Calculated properties

| Compound | Space group | System | Method | Remark | Surface energy [J m⁻²] |
|---|---|---|---|---|---|
| (0001)-oriented Ca2O3H2 surface | P-3m1 | - | r2SCAN+rVV10 | - | 0.2 |
| Hf2Sb | I4/mmm | (001) surface | r2SCAN+rVV10 | - | 1.2 |
| (110)-oriented Pb3Ca surface | Pm-3m | - | r2SCAN+rVV10 | - | 0.7 |
| (011)-oriented Mg4LaCa2Ge4 surface | Immm | - | r2SCAN | - | 0.7 |
| (20-1)-oriented Ir3AcB2 surface | C2/m | - | r2SCAN | - | 1.4 |
| (210)-oriented InLa2Ge2 surface | P4/mbm | - | PBE | - | 0.8 |
| Cu3Ga4Al | R-3m | (0001) surface | r2SCAN | - | 1.1 |
| (110)-oriented AgPt6Mg surface | Fm-3m | - | PBE | - | 1.5 |
| (100)-oriented bcc Dy surface | - | - | r2SCAN | - | 0.9 |
| YPd2Bi | Fm-3m | (111) surface | r2SCAN | - | 1.0 |
| (101)-oriented CaB2C2 surface | I4/mcm | - | r2SCAN+rVV10 | - | 1.7 |
| (11-3)-oriented Th2H3N3 surface | Cm | - | r2SCAN+rVV10 | - | 0.4 |
| A15 Mo3Si | Pm-3n | (111) surface | r2SCAN | - | 3.1 |
| Pt4AuInP | P4/mmm | (001) surface, another cut | r2SCAN | - | 1.3 |
| (111)-oriented NaCl-type HgTe surface | - | - | PBE | perhaps lowered by a distortion | 0.1 |
| (107)-oriented Hg2Zr3H4 surface | I4/mmm | - | r2SCAN+rVV10 | - | 1.4 |
| (01-12)-oriented GaCaGeH surface | P3m1 | - | r2SCAN+rVV10 | may be polar | 1.0 |
| (331)-oriented Heusler GaVRu2 surface | - | - | r2SCAN+rVV10 | - | 3.3 |
| (101)-oriented Cu2TmSi2 surface | I4/mmm | - | r2SCAN | - | 1.8 |
| (21-31)-oriented Ir2ThH2 surface | P6/mmm | - | r2SCAN+rVV10 | - | 1.8 |
| (001)-oriented MgPrGe surface | P4/nmm | - | r2SCAN | - | 0.9 |
| RhZn | Pm-3m | (211) surface | r2SCAN | - | 2.1 |
| (103)-oriented Ni2CsS2 surface | I4/mmm | - | PBE | - | 0.2 |
| (105)-oriented InLaSi surface | Imma | - | r2SCAN | - | 0.8 |
| (111)-oriented Cu2ScY surface | Fm-3m | - | PBE | - | 1.3 |
| (0001)-oriented Nb2LiCS2 surface | P-3m1 | - | r2SCAN | - | 0.7 |
| (10-11)-oriented CoNaS2 surface | P-3m1 | no spin | r2SCAN+rVV10 | - | 0.9 |
| (21-30)-oriented AuPt4IrHf2 surface | P-62m | - | r2SCAN | - | 2.0 |
| BaGa4 | I4/mmm | (112) surface | PBE | - | 0.6 |
| (001)-oriented Sn4CoCs surface | I4/mcm | another cut, no spin | PBE | - | 0.3 |
| (130)-oriented CaKI3 surface | Cmcm | - | r2SCAN+rVV10 | - | 0.2 |
| (101)-oriented Pt2Mo-type Ni2Mo surface | - | no spin | r2SCAN | - | 2.5 |